Compound, Space group, Case, Method, Computed band gap Eg [eV], experiment
Al1 Fe3 Ni4, #139, -, HISS, 0.00, -
(10-10) Cu5 In1 surface, #189, 11.9 Å thick layer, r2SCAN+D3(BJ)-ATM, 0.00, -
Au1 In2 Pd2, #127, -, r²SCAN, 0.00, -
Ag6 Al2 Ga4 S7 Se5, #1, -, GGA-PBEsol, 0.96, -
(100) Rh1 Sn1 Sr1 surface, #129, 11.2 Å thick layer, WC, 0.00, -
(100) Ag1 Ge3 Sr1 surface, #107, 6.8 Å thick layer, GGA-PBEsol, 0.00, -
B1 Ta1, #63, -, GGA-PBEsol, 0.00, "band gap 0 eV (a metal, no gap)"
V8Cr, I4/mmm, -, HISS, 0.00, -
(11-20) Au3 Cu1 Mg4 surface, #166, 9.1 Å thick layer, HSE, 0.00, -
(110) half-Heusler ScNiBi surface, -, 4.4 Å thick layer, HSE, 0.80, -
Au6 Ga1 Mg5, #71, -, GGA-PBEsol, 0.00, -
(11-20) Au1 C2 Sb1 Ti4 surface, #187, 7.8 Å thick layer, r2SCAN+SOC, 0.00, -
(010) Bi2 Ca2 Cd1 surface, #36, 17.5 Å thick layer, HSE, 0.64, -
SrGeTeO6, P312, -, HSE, 5.24, -
Ca2 P1 Pt1, -, "(010)-cut slab, ~9 Å thick, indexed on the ordered crystal's axes, outermost Ca replaced by Sr", HISS, 0.00, -
In3Ga2Te5, I4/mmm, "(100) surface, 8.6 Å film", HSE12, 0.00, -
(010) As6 La1 Y5 surface, #12, 18.5 Å thick layer, r²SCAN, 0.00, -
Al1 Cd1 Pd6, #123, -, r²SCAN, 0.00, -
Cd1 I2, #166, "freestanding sheet, 4-layer-thick film", r2SCAN+D3(BJ)-ATM, 2.80, bulk Cd1 I2 (phase not stated): band gap 3.1 eV (bulk)
Ag4Cu3Al, R3m, "(11-20) surface, 7.0 Å film", LDA, 0.00, -
(10-10) Sb2 Sn1 Ti6 surface, #189, 18.6 Å thick layer, HSE, 0.00, -
Cs2Cd2OSe2, C2/m, "(010) surface, 6.5 Å film", HSE, 2.54, -
Al1 As3 Ga2 In3 Sb3, #157, -, HSE, 0.51, -
(010) B2 Gd1 Ru2 surface, #70, 6.7 Å thick layer, HSE, 0.00, -
AuGa, P63/mmc, -, HSE, 0.00, "AuGa (B31): band gap 0 eV (a metal, no gap)"
Sr2CaAg6, P6/mmm, "(10-10) surface, 21.2 Å film", AM05, 0.00, -
(001) Cu1 Ni1 Zr2 surface, #11, 11.9 Å thick layer, vdW-DF3-opt1, 0.00, -
(100) Al1 Ba1 Sn1 Zn2 surface, #107, 4.6 Å thick layer, r²SCAN, 0.00, -
(100) Al2 In3 N2 P3 surface, #44, 7.5 Å thick layer, HSE, 1.30, -
(11-20) Co3 Ni1 Rh2 surface, #156, 3.9 Å thick layer, HSE, 0.00, -
(010) Cd1 Hg2 Te5 Zn2 surface, #160, 6.7 Å thick layer, HSE, 1.92, -
(100) C1 Ge3 Si4 surface, #121, 13.1 Å thick layer, HSE12s+SOC, 0.39, -